[r2SCAN+rVV10] clean Co(0001), reaction Co(CO)3(NO) → O* + C3CoNO3*, in-plane cell area 0.84 nm²: Bader charge on the reacting Co atom in the transition state = 0.25 e, Bader charge on the reacting N atom in the transition state = -0.69 e, Bader charge on the reacting O atom in the transition state = -0.73 e